DFT results

Hf3ZrO8 in Pmm2, N substituting for O (site 2 of 6), 1 in 16 / DFT-PBE / total spin moment ms of the cell: 1 μ_B / largest on-site spin moment: 0.673 μ_B
indium gallium aluminum nitride In3Ga2AlN6 in P3m1, neutral N vacancy (site 2 of 6), 36 atoms per supercell / DFT-PBEsol (remark: doubtful) / total spin moment ms of the cell: 0.124 μ_B / largest on-site spin moment: 0.009 μ_B
Cs6Cl5Br in Cmmm, Se substituting for Cl (site 2 of 3), 10% Se / PBEsol+D3(BJ) / total spin moment ms of the cell: 1 μ_B / largest on-site spin moment: 0.762 μ_B
cobaltous chloride, neutral Co vacancy in a sheet, 36 atoms per supercell / DFT-PBE / total spin moment ms of the cell: 35 μ_B / largest on-site spin moment: 2.577 μ_B
ordered Sc0.5Al0.5N in P3m1, Mg atom occupying a Sc lattice site, 1 of 9 replaced / DFT-PBE (remark: doubtful) / total spin moment ms of the cell: 0.941 μ_B
potassium chromium disulfide in R-3m, neutral S vacancy, 28 atoms per supercell / optB88-vdW / total spin moment ms of the cell: 23 μ_B / largest on-site spin moment: 3.351 μ_B
rutile-type CaBr2 in P42/mnm, neutral Ca vacancy, 24-atom cell / DFT-PBEsol (remark: doubtful: the moment doesn't fit the electron count, so bands are partly filled on this k-mesh) / total spin moment ms of the cell: 1.508 μ_B / largest on-site spin moment: 0.126 μ_B
ordered Ge1.5Si1.5N4 in Cc, Al atom occupying a Ge lattice site (site 1 of 3), 1 of 6 replaced / DFT (LDA) (remark: doubtful) / total spin moment ms of the cell: 0.410 μ_B / largest on-site spin moment: 0.072 μ_B
GeTiO4 in F-43m, neutral Ge vacancy, 24 atoms per supercell / DFT-PBEsol / total spin moment ms of the cell: 4 μ_B
LiAlS2 in R3m, Pb substituting for Al, 1 in 7 / DFT-PBEsol / total spin moment ms of the cell: 1 μ_B / largest on-site spin moment: 0.242 μ_B
magnesium zinc oxide MgZn5O6 in Cm, neutral Zn vacancy (site 4 of 5), 24 atoms per supercell / BLYP / total spin moment ms of the cell: 2 μ_B / largest on-site spin moment: 0.413 μ_B
SnSi3O8 in C2, neutral Si vacancy (site 2 of 2), 24-atom cell / PBE+D3 / total spin moment ms of the cell: 4 μ_B / largest on-site spin moment: 0.924 μ_B